Computed values

| Formula | Symmetry | Method | Remark | Energy relative to the composition-weighted average of SnTe and CdTe in their Fm-3m forms [meV atom⁻¹] |
|---|---|---|---|---|
| tetragonal cadmium tin telluride CdSnTe2 | P4/mmm, no. 123 | r²SCAN | doubtful | -6.691 |